Calculated properties

At the r²SCAN+U level, the (10-17) surface of MnHfO3 (R-3) (ending in O over Mn, O and HfO) shows an atom-projected moment m of the Mn atoms closest to the surface of 3.98 Bohr magnetons. At the DFT (r2SCAN) level, LaNi4Rh (010) (Cmmm, orthorhombic) (outermost layer Ni, subsurface 2 Ni) shows a WF of 4.91 eV. According to r²SCAN with HSE06 band edges, C on N's site in Zn2Sn2As3N (C2) (in equilibrium with the phases into which the crystal would decompose) has a defect formation enthalpy with the Fermi energy at midgap of 2.22 eV. At the r²SCAN with HSE06 band edges level, a native N interstitial (N_{i}) in BeCN2 (I-4m2, tetragonal) (in equilibrium with the phases into which the crystal would decompose) shows a defect formation enthalpy with the Fermi energy at midgap of 4.40 eV. At the hybrid DFT (HSE06) level, Mg on Ga's site in InGa3N4 (Cm) (site 2a at 0.75 0 0.09) shows a (−/0) thermodynamic transition level above the valence band edge of 0.07 eV and a (−/0) thermodynamic transition level below the conduction band edge of 2.11 eV. At the r²SCAN with HSE06 band edges level, Mn at the Al position (Mn_{Al}) in CaAl2SiO6 (Cc, monoclinic) (site 4a at 0.3 0.4 0.97) (remark: further charges may be stable) shows an emission linewidth at 300 K for electron capture by the +1 charge state of 0.84 eV. At the r²SCAN+rVV10 level, Ba2In5P5 (001) (Pnma, orthorhombic) (outermost layer InP, subsurface In and P and, on the other side, outermost layer Ba2InP, subsurface InP, In and P) shows an avg. surface energy γ_s of 0.78 J m⁻², an unoccupied surface-state depth (E_c − E_ss) of 0.16 eV and an average of the principal surface stresses (mean of both faces, tension positive) of 0.5 N/m. At the r²SCAN+rVV10 with HSE06 band edges level, an interstitial H atom (H_{i}) in Cs2Te3 (Cmc21, orthorhombic) (in the growth that favours it most) shows a defect formation energy of the +1 charge state for E_F at the valence band edge of 0.68 eV, a defect formation energy of the 0 charge state for E_F at the valence band edge of 1.42 eV and a defect formation energy of the -1 charge state for E_F at the valence band edge of 2.47 eV. At the r²SCAN+rVV10 level, Sr10Bi4O3 (103) (I4/mmm, tetragonal) (outermost layer Sr, subsurface SrO) shows a WF of 2.33 eV. According to r²SCAN with HSE06 band edges, Cr at the Sb position (Cr_{Sb}) in K2AgSb3O9 (Pn-3, cubic) (in the growth that favours it most) has a defect formation energy of the +1 charge state for E_F at the valence band edge of 1.59 eV, a defect formation energy of the 0 charge state for E_F at the valence band edge of 2.44 eV, a defect formation energy of the -1 charge state for E_F at the valence band edge of 4.05 eV and a defect formation energy of the -2 charge state for E_F at the valence band edge of 6.69 eV. According to DFT (r2SCAN), tetragonal SrSnO3 (001) (outermost layer SnO2, subsurface SrO, from the bulk band edges) has an E_vac − E_CBM of 3.43 eV. According to r²SCAN+rVV10 with HSE06 band edges, Pm on Pd's site in BaPdS2 (Cmcm) (in the growth that favours it most) (remark: further charges may be stable) has a defect formation enthalpy with the Fermi energy at midgap of 1.79 eV.